Re2Al [I4/mmm], interstitial N by PBEsol + defect scattering theory (remark: not checked against measurements) => isotropic average of the dilute-limit defect resistivity per at.% 15.2 μΩ cm per at.%
InGaZnO<sub>4</sub> (space group R3m) with 4% Si substitution on the In sublattice (4.9×10²⁰ cm⁻³), crystal with separate Ga and Zn layers, neutral dopants in a periodic supercell, undoped r2SCAN lattice parameters, without SOC by LAK on r²SCAN geometries (remark: the same calculation in HSE06 missed its lab check) => rigid-band optical mass m*<sub>opt</sub> along c of the undoped crystal at matched electron density 0.361 m_e, m*<sub>opt</sub> ⊥ c (undoped host, rigid bands, same n) 0.358 m_e
amorphous In-Ga-Zn oxide (In:Ga:Zn = 4:1:1), interstitial H (charge 0; as H on metal; nearest metals Zn at 2.0 Å, In at 2.2 Å, Zn at 2.6 Å, In at 2.8 Å and In at 3.1 Å) by HSE06 on r²SCAN geometries (remark: not checked against measurements; a learned potential made the glass; the structure isn't a minimum in HSE06; this form is never the stable one in HSE06) => second-moment width √M<sub>2</sub> of the full In, Ga and H ESR hyperfine envelope 37.5 mT, standard deviation of the full EPR spectrum due to In, Ga and H hyperfine splittings excluding the largest-contributing nucleus 21.3 mT, spin-density participation ratio normalised to a cell of about 170 atoms 0.025
O vacancy with added F near the amorphous Al<sub>2</sub>O<sub>3</sub>/amorphous InGaZnO<sub>4</sub> interface, in the amorphous InGaZnO<sub>4</sub>, 0.7 Å away from interface 2 by HSE (remark: one site in one model; a lower structure may be missing; includes a wider rearrangement of the stack; not checked against measurements) => E<sub>B</sub>, positive when bound, relative to interstitial F 6.3 Å deep in amorphous InGaZnO<sub>4</sub>, E<sub>F</sub> = E<sub>CBM</sub> of amorphous InGaZnO<sub>4</sub> 2.30 eV
SiOCH model surface of methylated a-SiO<sub>2</sub> (2.8 Si-CH<sub>3</sub>/nm², 1.4 OH/nm²), trihydrido(trimethylamine)aluminium adsorbed, A = 1.45 nm² per cell by transition-state theory on ωB97M-V//r²SCAN+rVV10 (remark: not checked against measurements; one patch of a glass that a learned potential made; the slab may have a lower form) => Arrhenius parameter E<sub>a</sub> of molecular desorption at 250 °C 0.68 eV, common logarithm of k<sub>des</sub> in s⁻¹ for the molecularly adsorbed species leaving intact at 150 °C 8.3, common logarithm of k<sub>des</sub> in s⁻¹ for the molecularly adsorbed species leaving intact at 250 °C 9.9, common logarithm of k<sub>des</sub> in s⁻¹ for the molecularly adsorbed species leaving intact at 350 °C 10.9, common logarithm of k<sub>des</sub> in s⁻¹ for the molecularly adsorbed species leaving intact at 450 °C 11.7
defective α-AlF<sub>3</sub>(01-12) surface with one AlF<sub>3</sub> added as an ad-unit, ligand transfer F* + SiHCl(CH3)2 → Cl* + SiHF(CH3)2, which hands Cl to the added Al atom (originally bonded to 5 F), surface area of 1.92 nm² per cell by r²SCAN+rVV10 => r(Cl-Al) at the TS, bond formed 2.41 angstrom, r(Si-F) at the TS, bond formed 2.07 angstrom, interatomic Si-Cl distance in the activated complex (bond cleaved by the reaction) 2.25 angstrom, F-Al distance at the transition state, a bond that the reaction breaks, shorter of two 1.74 angstrom, F-Al distance at the transition state, a bond that the reaction breaks, longer of two 3.83 angstrom, lower bound for the TS imaginary mode (magnitude) 102 cm^-1
solid Ti2(C6H18N4Si)2(NMe2)4 (C6H18N4Si has SMILES CN(C)[Si]([N-2])(N(C)C)N(C)C), molecular solid, space group: P-1, formula units per primitive cell: 1 by rev-vdW-DF2 => density 1.253 g/cm3, lowest Γ-point optical phonon wavenumber 36 cm^-1
ZrSiO4 [I41/amd], P on Si's site by HSE => nearest-neighbor P-O distance (charge state +1) 1.53 angstrom, phosphorus displacement from the lattice site in the +1 charge state 0.00 angstrom, nearest-neighbor P-O distance (charge state -1) 1.56 angstrom, phosphorus displacement from the lattice site in the -1 charge state 1.11 angstrom, nearest-neighbor P-O distance (charge state -2) 1.56 angstrom, phosphorus displacement from the lattice site in the -2 charge state 1.13 angstrom